Relaxed structures from a DFT study of these cases:
- H2 adsorbed on amorphous Ta2O5 with 4.7 OH per nm², carrying the product of O-H* + Mo(C6H6)2 → O-Mo(C6H6)(C6H6·H)*
- the reaction Mo(C6H6)(C6H6·H)* + H2 → MoH(C6H6)* + C6H6·H2 on amorphous Ta2O5 with 4.7 OH per nm², carrying the product of O-H* + Mo(C6H6)2 → O-Mo(C6H6)(C6H6·H)*
- the reaction Mo(C6H6)(C6H6·H)* + H2 → Mo(C6H6·H)(H2)* + C6H6 (with the co-reactant's H-H bond parted) on amorphous Ta2O5 with 4.7 OH per nm², carrying the product of O-H* + Mo(C6H6)2 → O-Mo(C6H6)(C6H6·H)*
- the reaction Mo(C6H6)(C6H6·H)* + H2 → MoH(C6H6)(C6H6·H)* + H* (with that H on an atom that held the fragment) on amorphous Ta2O5 with 4.7 OH per nm², carrying the product of O-H* + Mo(C6H6)2 → O-Mo(C6H6)(C6H6·H)*

They can include metastable forms and reference structures, such as a clean host or a free molecule. Learned potentials proposed many of the starting structures, and made any amorphous part.

A slab (C12H24MoO66Ta24), relaxed in r2SCAN+rVV10 with the first 49 atoms held:
127
Lattice="11.1278 0 0 -0.443 11.4116 0 0 0 30" pbc="T T F"
H 3.724 9.519 6
H 2.882 7.387 6.176
O 2.842 9.295 6.318
O 2.924 6.495 6.567
H 0.595 9.244 6.573
H 1.854 0.684 7.546
O 0.745 9.534 7.479
H 6.773 5.905 7.679
O 9.882 7.999 7.74
O 7.698 6.181 7.752
O 4.599 10.292 7.785
O 2.536 0.328 8.125
O 4.84 5.154 8.054
Ta 2.679 9.712 8.248
Ta 3.183 6.081 8.387
O 7.596 0.341 8.471
O 9.711 10.951 8.577
H 5.228 4.592 8.747
O 1.61 5.16 8.701
O 10.525 2.332 8.774
O 10.202 5.142 8.752
Ta 9.133 6.652 8.841
O 3.209 7.957 8.753
Ta 5.841 0.005 9.033
O 1.934 2.64 8.963
Ta 10.502 9.309 9.037
O 4.866 1.625 9.154
Ta 9.224 1.087 9.33
Ta 0.372 3.85 9.551
O 7.918 2.576 9.663
O 1.227 9.526 9.707
Ta 3.028 1.444 9.814
O 8.508 8.423 9.819
O 3.427 10.754 9.916
O -0.254 7.551 10.128
O 3.652 5.792 10.381
O 8.093 5.994 10.474
O 5.946 4.169 10.618
O 5.814 10.594 10.649
Ta 7.89 4.029 10.814
O 9.86 3.814 10.904
O 9.649 0.663 11.041
O 5.704 8.032 10.97
O 10.435 9.963 11.014
O 1.763 1.004 11.234
O 3.557 2.826 11.165
O 1.224 3.877 11.188
Ta 7.494 7.897 11.373
O 2.809 8.551 11.393
Ta 0.806 8.442 11.539
Ta 4.334 4.611 11.557
Ta 4.378 9.51 11.611
Ta 0.222 0 12.22
O 1.223 6.781 12.424
O -0.038 2.031 12.545
O 7.693 9.416 12.463
O 3.752 11.189 12.517
O 8.007 3.519 12.587
Ta 1.954 2.708 12.714
O 10.176 8.101 12.672
O 0.985 9.987 12.728
O 5.384 5.464 12.921
Ta 10.045 3.593 12.966
O 2.924 4.581 12.967
O 9.982 5.433 12.975
O 7.68 6.825 12.994
O 4.815 8.99 13.343
O 3.561 2.25 13.672
O 9.681 11.119 13.692
O 1.596 0.866 13.781
O 0.796 3.917 13.841
Ta 1.745 5.836 14
Ta 9.636 7.023 14.048
Ta 3.438 0.338 14.083
O 3.139 7.07 14.204
Ta 8.178 10.155 14.156
O 6.662 11.273 14.245
Ta 6.481 5.948 14.37
O 9.42 3.12 14.716
O 0.141 6.712 14.884
O 8.661 8.495 14.964
O 2.872 10.015 14.99
O 8.361 5.682 15.118
Ta 3.999 8.501 15.14
O 5.7 7.294 15.29
O 6.281 4.405 15.446
O 4.757 0.757 15.483
Ta 8.09 3.776 15.884
O 2.141 5.356 15.903
Ta 6.488 0.361 16.052
O 7.305 2.032 16.18
H 0.517 2.908 16.18
O 5.363 9.687 16.17
O 7.962 10.748 16.172
H 1.372 5.092 16.424
H 6.072 9.098 16.458
H 2.898 6.837 16.644
O 3.282 7.739 16.739
H 9.659 1.613 16.929
H 8.354 10.302 16.926
H 0.04 6.952 17.105
C 0.359 2.695 17.234
O 8.841 4.091 17.479
H 10.933 0.63 17.604
C 10.491 1.642 17.63
H 2.181 3.673 17.842
H 8.787 6.677 17.756
O 6.361 0.17 17.975
C -0.229 6.56 18.077
C 1.291 3.141 18.158
H 5.471 10.821 18.354
C 9.559 6.482 18.493
Mo 10.528 4.386 18.744
H 1.823 6.219 18.717
C 10.005 2.021 19
C 0.78 6.137 18.993
H 8.994 1.758 19.292
C 1.018 3.006 19.552
C 9.173 5.92 19.741
C 10.898 2.452 19.968
H 8.129 5.779 19.98
H 1.749 3.32 20.281
C 0.411 5.741 20.305
C 10.181 5.533 20.658
H 10.628 2.48 21.017
H 1.183 5.423 20.994
H 9.919 5.159 21.639

A slab (C12H26MoO66Ta24), relaxed in r2SCAN+rVV10 with the first 49 atoms held:
129
Lattice="11.1278 0 0 -0.443 11.4116 0 0 0 30" pbc="T T F"
H 3.724 9.519 6
H 2.882 7.387 6.176
O 2.842 9.295 6.318
O 2.924 6.495 6.567
H 0.595 9.244 6.573
H 1.854 0.684 7.546
O 0.745 9.534 7.479
H 6.773 5.905 7.679
O 9.882 7.999 7.74
O 7.698 6.181 7.752
O 4.599 10.292 7.785
O 2.536 0.328 8.125
O 4.84 5.154 8.054
Ta 2.679 9.712 8.248
Ta 3.183 6.081 8.387
O 7.596 0.341 8.471
O 9.711 10.951 8.577
H 5.228 4.592 8.747
O 1.61 5.16 8.701
O 10.525 2.332 8.774
O 10.202 5.142 8.752
Ta 9.133 6.652 8.841
O 3.209 7.957 8.753
Ta 5.841 0.005 9.033
O 1.934 2.64 8.963
Ta 10.502 9.309 9.037
O 4.866 1.625 9.154
Ta 9.224 1.087 9.33
Ta 0.372 3.85 9.551
O 7.918 2.576 9.663
O 1.227 9.526 9.707
Ta 3.028 1.444 9.814
O 8.508 8.423 9.819
O 3.427 10.754 9.916
O -0.254 7.551 10.128
O 3.652 5.792 10.381
O 8.093 5.994 10.474
O 5.946 4.169 10.618
O 5.814 10.594 10.649
Ta 7.89 4.029 10.814
O 9.86 3.814 10.904
O 9.649 0.663 11.041
O 5.704 8.032 10.97
O 10.435 9.963 11.014
O 1.763 1.004 11.234
O 3.557 2.826 11.165
O 1.224 3.877 11.188
Ta 7.494 7.897 11.373
O 2.809 8.551 11.393
Ta 0.818 8.426 11.54
Ta 4.332 4.609 11.553
Ta 4.376 9.522 11.607
Ta -0.208 11.404 12.214
O 1.235 6.734 12.375
O 7.725 9.411 12.46
O 3.756 11.219 12.506
O -0.048 2.027 12.554
O 7.991 3.519 12.581
Ta 1.94 2.72 12.714
O 10.243 8.097 12.738
O 1.004 9.988 12.714
O 5.389 5.462 12.923
Ta 10.029 3.583 12.977
O 2.918 4.599 12.952
O 9.97 5.432 12.984
O 7.705 6.835 13.002
O 4.829 9.032 13.339
O 3.549 2.297 13.706
O 9.709 11.112 13.701
O 1.613 0.876 13.771
O 0.779 3.92 13.829
Ta 1.733 5.843 13.999
Ta 3.463 0.375 14.08
Ta 9.663 6.998 14.079
O 3.018 7.232 14.164
Ta 8.205 10.151 14.158
O 6.704 11.283 14.24
Ta 6.491 5.957 14.359
O 9.364 3.141 14.707
O 0.177 6.624 14.939
O 8.673 8.479 14.965
O 2.868 10.082 15.021
O 8.356 5.691 15.137
Ta 3.973 8.546 15.12
O 5.65 7.284 15.245
O 6.262 4.409 15.449
O 4.804 0.791 15.464
H 3.344 4.738 15.723
O 2.494 5.193 15.735
H 10.923 1.809 15.933
Ta 8.057 3.794 15.923
Ta 6.519 0.356 16.052
O 5.388 9.702 16.145
O 7.331 2.032 16.199
H 2.098 2.586 16.232
O 8 10.746 16.175
H -0.028 4.026 16.493
H 6.069 9.096 16.459
H 3.015 6.844 16.692
O 3.335 7.764 16.748
C 0.155 2.02 16.933
H 8.384 10.286 16.925
C 1.651 2.163 17.134
H 9.444 7.521 17.073
H 2.148 1.21 17.358
H 0.589 6.743 17.516
O 8.689 4.131 17.579
H 1.378 4.197 17.738
H 9.469 1.271 17.887
O 6.375 0.167 17.969
C 10.463 1.683 18.022
C 9.633 6.94 17.969
Mo 10.69 3.953 18.122
C -0.204 6.456 18.196
C 1.768 3.17 18.27
H 5.509 10.816 18.37
H 2.773 3.523 18.516
H 7.591 7.067 18.659
C 8.588 6.693 18.855
C 10.889 2.082 19.309
C 0.937 2.873 19.441
C 0.108 5.722 19.38
H 1.123 5.682 19.762
C 8.845 5.885 19.958
H 10.266 1.896 20.175
C 10.12 5.383 20.207
H 1.219 3.252 20.416
H 8.039 5.619 20.633
H 10.291 4.809 21.111

A slab (C12H26MoO66Ta24), relaxed in r2SCAN+rVV10 with the first 49 atoms held:
129
Lattice="11.1278 0 0 -0.443 11.4116 0 0 0 30" pbc="T T F"
H 3.724 9.519 6
H 2.882 7.387 6.176
O 2.842 9.295 6.318
O 2.924 6.495 6.567
H 0.595 9.244 6.573
H 1.854 0.684 7.546
O 0.745 9.534 7.479
H 6.773 5.905 7.679
O 9.882 7.999 7.74
O 7.698 6.181 7.752
O 4.599 10.292 7.785
O 2.536 0.328 8.125
O 4.84 5.154 8.054
Ta 2.679 9.712 8.248
Ta 3.183 6.081 8.387
O 7.596 0.341 8.471
O 9.711 10.951 8.577
H 5.228 4.592 8.747
O 1.61 5.16 8.701
O 10.525 2.332 8.774
O 10.202 5.142 8.752
Ta 9.133 6.652 8.841
O 3.209 7.957 8.753
Ta 5.841 0.005 9.033
O 1.934 2.64 8.963
Ta 10.502 9.309 9.037
O 4.866 1.625 9.154
Ta 9.224 1.087 9.33
Ta 0.372 3.85 9.551
O 7.918 2.576 9.663
O 1.227 9.526 9.707
Ta 3.028 1.444 9.814
O 8.508 8.423 9.819
O 3.427 10.754 9.916
O -0.254 7.551 10.128
O 3.652 5.792 10.381
O 8.093 5.994 10.474
O 5.946 4.169 10.618
O 5.814 10.594 10.649
Ta 7.89 4.029 10.814
O 9.86 3.814 10.904
O 9.649 0.663 11.041
O 5.704 8.032 10.97
O 10.435 9.963 11.014
O 1.763 1.004 11.234
O 3.557 2.826 11.165
O 1.224 3.877 11.188
Ta 7.494 7.897 11.373
O 2.809 8.551 11.393
Ta 0.806 8.442 11.539
Ta 4.333 4.611 11.556
Ta 4.378 9.509 11.611
Ta 0.222 0 12.22
O 1.22 6.781 12.424
O -0.039 2.031 12.545
O 7.692 9.417 12.463
O 3.751 11.189 12.516
O 8.006 3.518 12.586
Ta 1.953 2.709 12.714
O 10.173 8.1 12.669
O 0.985 9.987 12.728
O 5.383 5.463 12.922
Ta 10.043 3.592 12.969
O 2.924 4.581 12.968
O 9.981 5.431 12.974
O 7.679 6.825 12.994
O 4.815 8.989 13.343
O 3.56 2.25 13.671
O 9.681 11.119 13.692
O 1.596 0.866 13.781
O 0.795 3.918 13.841
Ta 1.745 5.836 14
Ta 9.635 7.023 14.046
Ta 3.437 0.339 14.082
O 3.14 7.07 14.207
Ta 8.178 10.156 14.155
O 6.664 11.276 14.243
Ta 6.479 5.948 14.37
O 9.419 3.122 14.721
O 0.139 6.711 14.883
O 8.661 8.495 14.964
O 2.873 10.017 14.991
O 8.359 5.683 15.116
Ta 3.999 8.502 15.14
O 5.699 7.295 15.292
O 6.28 4.407 15.448
O 4.758 0.761 15.48
Ta 8.088 3.778 15.889
O 2.14 5.356 15.901
Ta 6.489 0.362 16.049
O 7.306 2.033 16.186
H 0.475 2.903 16.209
O 5.364 9.69 16.17
O 7.962 10.75 16.172
H 1.367 5.101 16.422
H 6.073 9.1 16.457
H 2.904 6.838 16.651
O 3.284 7.741 16.741
H 8.355 10.305 16.926
H 9.636 1.622 17.029
H 0.229 6.975 17.103
C 0.338 2.717 17.27
O 8.842 4.111 17.478
H 8.929 6.738 17.565
H 10.924 0.66 17.713
C 10.481 1.671 17.714
H 2.177 3.706 17.816
O 6.353 0.176 17.974
C -0.12 6.598 18.055
C 1.291 3.186 18.163
C 9.639 6.546 18.362
H 5.458 10.828 18.351
Mo 10.534 4.434 18.739
H 1.862 6.211 18.86
H 6.267 2.602 18.968
C 10.018 2.099 19.079
C 0.798 6.172 19.059
H 6.395 3.301 19.191
H 9.012 1.85 19.399
C 1.045 3.089 19.564
C 9.147 6.038 19.598
H 8.084 5.911 19.747
C 10.932 2.553 20.019
H 1.788 3.431 20.269
C 0.319 5.794 20.341
C 10.059 5.648 20.601
H 10.682 2.617 21.071
H 1.026 5.464 21.092
H 9.71 5.311 21.568

A slab (C12H24MoO66Ta24), relaxed in r2SCAN+rVV10 with the first 49 atoms held:
127
Lattice="11.1278 0 0 -0.443 11.4116 0 0 0 30" pbc="T T F"
H 3.724 9.519 6
H 2.882 7.387 6.176
O 2.842 9.295 6.318
O 2.924 6.495 6.567
H 0.595 9.244 6.573
H 1.854 0.684 7.546
O 0.745 9.534 7.479
H 6.773 5.905 7.679
O 9.882 7.999 7.74
O 7.698 6.181 7.752
O 4.599 10.292 7.785
O 2.536 0.328 8.125
O 4.84 5.154 8.054
Ta 2.679 9.712 8.248
Ta 3.183 6.081 8.387
O 7.596 0.341 8.471
O 9.711 10.951 8.577
H 5.228 4.592 8.747
O 1.61 5.16 8.701
O 10.525 2.332 8.774
O 10.202 5.142 8.752
Ta 9.133 6.652 8.841
O 3.209 7.957 8.753
Ta 5.841 0.005 9.033
O 1.934 2.64 8.963
Ta 10.502 9.309 9.037
O 4.866 1.625 9.154
Ta 9.224 1.087 9.33
Ta 0.372 3.85 9.551
O 7.918 2.576 9.663
O 1.227 9.526 9.707
Ta 3.028 1.444 9.814
O 8.508 8.423 9.819
O 3.427 10.754 9.916
O -0.254 7.551 10.128
O 3.652 5.792 10.381
O 8.093 5.994 10.474
O 5.946 4.169 10.618
O 5.814 10.594 10.649
Ta 7.89 4.029 10.814
O 9.86 3.814 10.904
O 9.649 0.663 11.041
O 5.704 8.032 10.97
O 10.435 9.963 11.014
O 1.763 1.004 11.234
O 3.557 2.826 11.165
O 1.224 3.877 11.188
Ta 7.494 7.897 11.373
O 2.809 8.551 11.393
Ta 0.806 8.442 11.539
Ta 4.333 4.611 11.557
Ta 4.378 9.51 11.611
Ta 0.223 -0.001 12.22
O 1.22 6.781 12.423
O -0.038 2.031 12.545
O 7.692 9.417 12.463
O 3.752 11.189 12.517
O 8.007 3.519 12.587
Ta 1.954 2.708 12.714
O 10.174 8.1 12.67
O 0.985 9.986 12.728
O 5.384 5.462 12.922
Ta 10.044 3.592 12.967
O 2.925 4.581 12.968
O 9.982 5.432 12.975
O 7.68 6.825 12.994
O 4.815 8.989 13.343
O 3.562 2.251 13.672
O 9.68 11.119 13.692
O 1.597 0.866 13.781
O 0.796 3.918 13.841
Ta 1.745 5.837 14
Ta 9.635 7.024 14.047
Ta 3.44 0.339 14.083
O 3.14 7.069 14.206
Ta 8.178 10.156 14.155
O 6.664 11.277 14.245
Ta 6.481 5.947 14.37
O 9.42 3.12 14.718
O 0.14 6.713 14.882
O 8.661 8.495 14.964
O 2.873 10.017 14.991
O 8.361 5.682 15.118
Ta 4 8.502 15.14
O 5.698 7.293 15.291
O 6.283 4.404 15.447
O 4.759 0.76 15.483
Ta 8.091 3.777 15.887
O 2.141 5.356 15.901
Ta 6.49 0.362 16.054
O 7.307 2.033 16.186
H 0.496 2.914 16.179
O 5.365 9.687 16.168
O 7.963 10.749 16.173
H 1.37 5.095 16.423
H 6.074 9.098 16.455
H 2.901 6.838 16.647
O 3.283 7.74 16.74
H 8.355 10.302 16.926
H 9.655 1.612 16.962
H 0.172 6.955 17.098
C 0.352 2.708 17.235
O 8.844 4.099 17.481
H 10.942 0.642 17.634
H 8.888 6.714 17.644
C 10.495 1.652 17.653
H 2.189 3.685 17.811
O 6.359 0.166 17.975
C 1.301 3.158 18.144
C -0.144 6.57 18.058
C 9.626 6.514 18.414
H 5.468 10.817 18.351
Mo 10.546 4.403 18.73
H 1.868 6.194 18.793
C 10.024 2.048 19.024
C 0.812 6.14 19.026
H 9.016 1.79 19.331
C 1.045 3.035 19.541
C 9.178 5.985 19.657
H 8.122 5.859 19.846
C 10.928 2.49 19.977
H 1.784 3.36 20.258
C 0.379 5.75 20.32
C 10.13 5.584 20.621
H 10.669 2.536 21.028
H 1.114 5.419 21.043
H 9.816 5.229 21.593

A slab (C6H18MoO66Ta24), relaxed in r2SCAN+rVV10 with the first 49 atoms held:
115
Lattice="11.1278 0 0 -0.443 11.4116 0 0 0 30" pbc="T T F"
H 3.724 9.519 6
H 2.882 7.387 6.176
O 2.842 9.295 6.318
O 2.924 6.495 6.567
H 0.595 9.244 6.573
H 1.854 0.684 7.546
O 0.745 9.534 7.479
H 6.773 5.905 7.679
O 9.882 7.999 7.74
O 7.698 6.181 7.752
O 4.599 10.292 7.785
O 2.536 0.328 8.125
O 4.84 5.154 8.054
Ta 2.679 9.712 8.248
Ta 3.183 6.081 8.387
O 7.596 0.341 8.471
O 9.711 10.951 8.577
H 5.228 4.592 8.747
O 1.61 5.16 8.701
O 10.525 2.332 8.774
O 10.202 5.142 8.752
Ta 9.133 6.652 8.841
O 3.209 7.957 8.753
Ta 5.841 0.005 9.033
O 1.934 2.64 8.963
Ta 10.502 9.309 9.037
O 4.866 1.625 9.154
Ta 9.224 1.087 9.33
Ta 0.372 3.85 9.551
O 7.918 2.576 9.663
O 1.227 9.526 9.707
Ta 3.028 1.444 9.814
O 8.508 8.423 9.819
O 3.427 10.754 9.916
O -0.254 7.551 10.128
O 3.652 5.792 10.381
O 8.093 5.994 10.474
O 5.946 4.169 10.618
O 5.814 10.594 10.649
Ta 7.89 4.029 10.814
O 9.86 3.814 10.904
O 9.649 0.663 11.041
O 5.704 8.032 10.97
O 10.435 9.963 11.014
O 1.763 1.004 11.234
O 3.557 2.826 11.165
O 1.224 3.877 11.188
Ta 7.494 7.897 11.373
O 2.809 8.551 11.393
Ta 0.806 8.43 11.544
Ta 4.328 4.609 11.553
Ta 4.377 9.51 11.611
Ta -0.212 11.406 12.218
O 1.215 6.772 12.417
O 7.694 9.414 12.466
O 3.757 11.191 12.518
O -0.042 2.03 12.557
O 8.009 3.509 12.585
Ta 1.951 2.712 12.719
O 10.169 8.096 12.679
O 0.982 9.977 12.732
O 5.376 5.485 12.903
Ta 10.042 3.593 12.971
O 2.925 4.585 12.965
O 9.96 5.431 12.99
O 7.678 6.826 12.997
O 4.825 8.989 13.341
O 3.567 2.262 13.674
O 9.686 11.117 13.688
O 1.612 0.864 13.772
O 0.788 3.926 13.834
Ta 1.751 5.838 14.015
Ta 3.455 0.354 14.085
Ta 9.642 7.025 14.064
O 3.123 7.1 14.199
Ta 8.183 10.162 14.156
Ta 6.486 5.949 14.34
O 6.676 11.288 14.251
O 9.399 3.162 14.747
O 0.15 6.718 14.881
O 8.657 8.498 14.968
O 2.891 10.035 15.002
O 8.338 5.689 15.137
Ta 4.005 8.512 15.138
O 6.302 4.316 15.33
O 5.686 7.258 15.287
O 4.795 0.773 15.475
Ta 8.054 3.779 15.891
O 2.193 5.341 15.879
Ta 6.51 0.36 16.069
O 5.403 9.684 16.14
O 7.347 2.043 16.233
O 7.983 10.772 16.172
H 1.511 4.945 16.439
H 6.106 9.096 16.443
H 2.964 6.829 16.681
O 3.313 7.745 16.74
H 8.43 10.428 16.948
H 0.672 7.399 17.107
H 9.422 8.178 17.316
O 8.648 4.201 17.627
O 6.341 0.144 17.969
H 0.153 4.579 17.969
C 0.114 7.192 18.008
C 9.887 7.628 18.124
Mo 9.862 5.455 18.365
H 5.461 10.808 18.381
H 1.711 6.102 18.939
C 0.712 6.496 19.08
C 9.193 7.374 19.339
H 8.129 7.588 19.376
C -0.061 6.018 20.162
C 9.716 6.467 20.3
H 0.368 5.358 20.901
H 9.12 6.155 21.145

A slab (C6H18MoO66Ta24), relaxed in r2SCAN+rVV10 with the first 49 atoms held:
115
Lattice="11.1278 0 0 -0.443 11.4116 0 0 0 30" pbc="T T F"
H 3.724 9.519 6
H 2.882 7.387 6.176
O 2.842 9.295 6.318
O 2.924 6.495 6.567
H 0.595 9.244 6.573
H 1.854 0.684 7.546
O 0.745 9.534 7.479
H 6.773 5.905 7.679
O 9.882 7.999 7.74
O 7.698 6.181 7.752
O 4.599 10.292 7.785
O 2.536 0.328 8.125
O 4.84 5.154 8.054
Ta 2.679 9.712 8.248
Ta 3.183 6.081 8.387
O 7.596 0.341 8.471
O 9.711 10.951 8.577
H 5.228 4.592 8.747
O 1.61 5.16 8.701
O 10.525 2.332 8.774
O 10.202 5.142 8.752
Ta 9.133 6.652 8.841
O 3.209 7.957 8.753
Ta 5.841 0.005 9.033
O 1.934 2.64 8.963
Ta 10.502 9.309 9.037
O 4.866 1.625 9.154
Ta 9.224 1.087 9.33
Ta 0.372 3.85 9.551
O 7.918 2.576 9.663
O 1.227 9.526 9.707
Ta 3.028 1.444 9.814
O 8.508 8.423 9.819
O 3.427 10.754 9.916
O -0.254 7.551 10.128
O 3.652 5.792 10.381
O 8.093 5.994 10.474
O 5.946 4.169 10.618
O 5.814 10.594 10.649
Ta 7.89 4.029 10.814
O 9.86 3.814 10.904
O 9.649 0.663 11.041
O 5.704 8.032 10.97
O 10.435 9.963 11.014
O 1.763 1.004 11.234
O 3.557 2.826 11.165
O 1.224 3.877 11.188
Ta 7.494 7.897 11.373
O 2.809 8.551 11.393
Ta 4.33 4.609 11.549
Ta 0.816 8.423 11.542
Ta 4.376 9.522 11.604
Ta -0.199 11.404 12.212
O 1.224 6.728 12.369
O 7.72 9.408 12.466
O 3.771 11.228 12.503
O -0.052 2.025 12.569
O 7.982 3.503 12.574
Ta 1.932 2.729 12.717
O 1.003 9.982 12.714
O 10.24 8.089 12.752
O 5.382 5.502 12.892
Ta 10.004 3.57 13.006
O 2.918 4.611 12.951
O 9.937 5.42 13.02
O 7.705 6.836 13.008
O 4.833 9.029 13.337
O 3.555 2.321 13.714
O 9.725 11.098 13.701
O 1.64 0.875 13.758
O 0.773 3.928 13.823
Ta 1.733 5.847 13.999
Ta 3.494 0.404 14.076
Ta 9.66 7.001 14.102
O 2.98 7.27 14.181
Ta 8.216 10.155 14.159
O 6.745 11.331 14.247
Ta 6.492 5.955 14.332
O 9.33 3.158 14.731
O 0.173 6.618 14.954
O 8.666 8.483 14.975
O 2.903 10.118 15.034
Ta 3.977 8.561 15.12
O 8.326 5.708 15.184
O 5.62 7.241 15.246
O 6.289 4.3 15.282
O 4.864 0.82 15.452
H 3.229 4.582 15.746
O 2.479 5.185 15.719
Ta 8.02 3.814 15.971
Ta 6.559 0.366 16.065
O 5.438 9.709 16.099
O 8.021 10.75 16.177
O 7.402 2.048 16.301
H 6.106 9.099 16.434
H 9.839 4.011 16.839
H 3.07 6.883 16.762
O 3.358 7.813 16.769
H 8.394 10.273 16.922
H 1.065 3.904 17.232
H 0.594 6.312 17.395
O 7.86 4.426 17.83
O 6.358 0.125 17.966
C 0.637 4.279 18.15
C 0.343 5.667 18.224
H 5.458 10.784 18.346
Mo 9.555 4.581 18.502
H 0.299 2.31 19.023
C 0.165 3.375 19.14
C 10.79 6.179 19.369
H 10.549 7.231 19.429
C 10.625 3.893 20.293
C 10.457 5.299 20.441
H 10.242 3.217 21.044
H 9.86 5.673 21.264

A slab (C12H26MoO66Ta24), relaxed in r2SCAN+rVV10 with the first 49 atoms held:
129
Lattice="11.1278 0 0 -0.443 11.4116 0 0 0 30" pbc="T T F"
H 3.724 9.519 6
H 2.882 7.387 6.176
O 2.842 9.295 6.318
O 2.924 6.495 6.567
H 0.595 9.244 6.573
H 1.854 0.684 7.546
O 0.745 9.534 7.479
H 6.773 5.905 7.679
O 9.882 7.999 7.74
O 7.698 6.181 7.752
O 4.599 10.292 7.785
O 2.536 0.328 8.125
O 4.84 5.154 8.054
Ta 2.679 9.712 8.248
Ta 3.183 6.081 8.387
O 7.596 0.341 8.471
O 9.711 10.951 8.577
H 5.228 4.592 8.747
O 1.61 5.16 8.701
O 10.525 2.332 8.774
O 10.202 5.142 8.752
Ta 9.133 6.652 8.841
O 3.209 7.957 8.753
Ta 5.841 0.005 9.033
O 1.934 2.64 8.963
Ta 10.502 9.309 9.037
O 4.866 1.625 9.154
Ta 9.224 1.087 9.33
Ta 0.372 3.85 9.551
O 7.918 2.576 9.663
O 1.227 9.526 9.707
Ta 3.028 1.444 9.814
O 8.508 8.423 9.819
O 3.427 10.754 9.916
O -0.254 7.551 10.128
O 3.652 5.792 10.381
O 8.093 5.994 10.474
O 5.946 4.169 10.618
O 5.814 10.594 10.649
Ta 7.89 4.029 10.814
O 9.86 3.814 10.904
O 9.649 0.663 11.041
O 5.704 8.032 10.97
O 10.435 9.963 11.014
O 1.763 1.004 11.234
O 3.557 2.826 11.165
O 1.224 3.877 11.188
Ta 7.494 7.897 11.373
O 2.809 8.551 11.393
Ta 0.805 8.442 11.541
Ta 4.332 4.609 11.556
Ta 4.377 9.516 11.608
Ta 0.219 0 12.221
O 1.227 6.784 12.431
O -0.044 2.031 12.541
O 7.693 9.406 12.472
O 3.751 11.19 12.51
O 8.003 3.52 12.588
Ta 1.95 2.708 12.714
O 10.184 8.097 12.675
O 0.986 9.99 12.724
O 5.385 5.459 12.92
Ta 10.04 3.587 12.97
O 2.923 4.585 12.97
O 9.987 5.427 12.966
O 7.688 6.817 12.991
O 4.839 9.01 13.348
O 3.552 2.249 13.662
O 9.674 11.111 13.689
O 1.585 0.867 13.782
O 0.791 3.916 13.845
Ta 1.745 5.834 14.004
Ta 9.638 7.012 14.044
Ta 3.426 0.329 14.078
O 3.13 7.086 14.222
Ta 8.184 10.14 14.17
O 6.645 11.249 14.239
Ta 6.489 5.939 14.364
O 9.409 3.099 14.717
O 0.137 6.692 14.89
O 8.679 8.483 14.968
O 2.863 10.002 14.95
O 8.367 5.66 15.115
Ta 4.026 8.503 15.125
O 5.71 7.296 15.26
O 6.277 4.398 15.449
O 4.74 0.771 15.467
Ta 8.074 3.752 15.883
O 2.149 5.364 15.905
Ta 6.468 0.328 16.029
O 7.277 2.014 16.189
H 0.427 2.914 16.167
O 5.292 9.741 16.245
O 7.98 10.751 16.161
H 1.366 5.141 16.426
H 2.973 6.857 16.681
O 3.352 7.759 16.76
H 8.263 10.205 16.897
H 9.651 1.585 17.063
H 0.341 6.985 17.127
H 5.498 9.385 17.116
C 0.33 2.731 17.233
H 9.013 6.749 17.427
O 8.806 4.069 17.492
H 10.987 0.661 17.706
C 10.519 1.66 17.717
H 2.169 3.76 17.703
O 6.425 0.089 17.973
C 1.307 3.228 18.087
C -0.069 6.599 18.05
C 9.674 6.549 18.263
H 6.787 0.81 18.495
Mo 10.534 4.426 18.707
H 1.849 6.194 18.984
C 10.099 2.092 19.095
H 7.067 3.218 19.138
C 0.774 6.173 19.117
H 9.122 1.807 19.471
H 6.478 2.98 19.53
C 1.114 3.142 19.496
C 9.106 6.068 19.478
H 8.034 5.944 19.551
C -0.095 2.582 19.999
H 1.867 3.521 20.17
C 0.213 5.771 20.358
C 9.935 5.663 20.538
H 10.818 2.649 21.059
H 0.868 5.428 21.148
H 9.519 5.34 21.482
